When *SiFI₂ → *SiFI + *I on the Si/Ti-terminated Ti₅Si₃(0001) facet is calculated with RPBE//rev-vdW-DF2 (remark: not checked against measurements; the program warned about an electronic state), the reaction energy (each species adsorbed separately) is -1.26 eV. When the reaction Al(CH3CH(CH2)CH3)3I* → Al(CH3CH(CH2)CH3)3* + I* on Al/Cu-terminated θ-CuAl2(101) is calculated with optB88-vdW//rev-vdW-DF2 (remark: this method puts whole depositions too far uphill), the reaction energy (each species adsorbed separately) is -0.23 eV. We ran r²SCAN+rVV10//rev-vdW-DF2 on the dissociation of adsorbed CF into C and F adatoms on Ru(0001) with 3.9 preadsorbed C atoms per nm² (1.02 nm² cell) (remark: not checked against measurements; the layer rearranges into a higher form than its reference, and a lower one may exist; the search may have missed a lower arrangement of the layer) and found that its reaction energy (each species adsorbed separately) is 0.16 eV. We ran rev-vdW-DF2 on dissociation of adsorbed N2H4 into 2 adsorbed NH2 on Ir(111) at a Cl precoverage of 7.8 nm⁻² (slab area 1.03 × 10⁻¹⁴ cm² per cell) (remark: not checked against measurements; the layer rearranges into a higher form than its reference, and a lower one may exist; the search may have missed a lower arrangement of the layer) and found that its reaction energy (each species adsorbed separately) is 0.36 eV. We ran RPBE//rev-vdW-DF2 on the reaction Zr(C2H4)Cl3* → ZrCl3* + C2H4* on Al-terminated D023-ZrAl3(110) (remark: this method puts whole depositions too far uphill) and found that its reaction energy (each species adsorbed separately) is 0.35 eV. We ran r²SCAN+rVV10 on the reaction SiH3* → SiH2* + H* (decomposition of an adsorbed fragment; the group's H moves to a surface C atom that is bonded to its site) at two bonded surface atoms (C-SiH3 and bare C) on diamond(110) otherwise covered with H (1.07 nm² cell) (remark: not checked against measurements; the reference surface relaxed to a lower form) and found that its reaction energy is -0.09 eV. We ran ωB97M-V//r²SCAN+rVV10 on the etch step SF4(g) → F (on 1 Hf) + F (on 2 Hf) + SF2 (on 1 O), with the surface's Hf-O parted (SF4 breaking its S-F bond) on clean m-HfO₂(001) (1.06 nm² cell) (remark: not checked against measurements; the surface is metastable, as it has a lower form) and found that its reaction energy (from the separated reactants to the product) is -5.06 eV. When the reaction HCN* → CN* + H* on Pt(111) is calculated with r²SCAN+rVV10//rev-vdW-DF2 (remark: not checked against measurements), the reaction energy (each species adsorbed separately) is -0.10 eV. When *NH₂ → *NH + *H on the Al/Ru-terminated RuAl(110) facet is calculated with rev-vdW-DF2 (remark: not checked against measurements), the reaction energy (each species adsorbed separately) is -0.58 eV. When the reaction O-H* + O-SiHMe(OEt)* → (O)2SiHMe* + EtOH (later ligand exchange; following O-H* + SiHMe(OEt)2 → O-SiHMe(OEt)* + EtOH; the grafted Si is bonded to one O of the surface) on amorphous SiO2 with 4.1 OH per nm² (1.45 nm² cell) is calculated with rev-vdW-DF2//r²SCAN+rVV10 (remark: not checked against measurements; one patch of a glass that a learned potential made; the reference surface relaxed to a lower form), the reaction energy (to the separated products) is 0.85 eV, the reaction energy (to the adsorbed products, before desorption) is 0.46 eV and the desorption energy of the gaseous product is 0.39 eV. We ran optB88-vdW//rev-vdW-DF2 on POF₃* → PF₃* + O* on Rh(100) (remark: not checked against measurements) and found that its reaction energy (each species adsorbed separately) is -0.45 eV. When the etch step (*N)3Si(NH2) + HCl(g) → (*N)3SiCl + NH3(g) (HCl replacing NH2) on amorphous Si₃N₄ functionalized with NH₂ (4.3/nm²) and NH (4.3/nm²) (at the Si that starts bonded to N at 1.72, N at 1.75, N at 1.77 and N at 1.77 Å, whose 1.72 Å bond breaks, 1.16 nm² cell) is calculated with HSE06-D3(BJ)//r²SCAN+rVV10 with a CCSD(T) cluster correction (remark: not checked against measurements; its edge-sharing tetrahedra may be unusually reactive; one patch of a glass that a learned potential made; one site of one small amorphous model; the surface is metastable, as it has a lower form), the reaction energy (from the separated reactants to the separated products) is -0.57 eV, the reaction energy (from the separated reactants to the adsorbed products, before desorption) is -0.98 eV and the desorption energy of the gaseous product is 0.42 eV. When the reaction Si2H6* → 2 SiH3* on Co/Si-terminated CoSi(100) precovered with 3.2 Me-amd per nm² (1.56 nm² cell, Me-amd: N,N'-dimethylacetamidinate) is calculated with r²SCAN+rVV10//rev-vdW-DF2 (remark: not checked against measurements; it may split as it lands; the layer has a lower arrangement that the search missed; the slab's lower magnetic state isn't used), the reaction energy (each species adsorbed separately) is -0.64 eV. When SiH₂I₂* ⟶ SiHI₂* + H* on a 8.9 nm⁻² Cl-precovered, Si-terminated IrSi(011) surface (b < a < c) (1.57 nm² cell) is calculated with RPBE//rev-vdW-DF2 (remark: not checked against measurements; it may split as it lands), the reaction energy (each species adsorbed separately) is 0.41 eV. We ran r²SCAN+rVV10 on the reaction In-O + CH3OH → In-OCH3 + H-O of one molecule with one In-O bond in In₂O₃ with an amorphous structure (at one 2.16 Å bond picked as typical, with the attacked In bonded to 6 O, and the leaving O to 4 In at angles of 100°, 110° and 127° to the bond) (remark: this method missed its lab check on reaction energies; a learned potential made the glass; other bonds change too; the search is unsure in glasses with a metal; the molecule falls apart with no barrier; includes a lasting rearrangement of the glass) and found that its reaction energy (from the free gas and the empty glass, negative if favourable) is 3.04 eV. When the etch step (*Ge)GeF3 + *Ge-F → *Ge + *Ge + GeF4(g) (GeF4 leaving, with a neighbour's F; once the site has reacted with 2 F2) on F-terminated Si₀.₅Ge₀.₅(100)-(2×1) surface with one F per dimer atom (1.22 nm² cell) is calculated with r²SCAN+rVV10 (remark: not checked against measurements; one random arrangement of the alloy), the reaction energy (to the adsorbed products, before desorption) is 1.12 eV.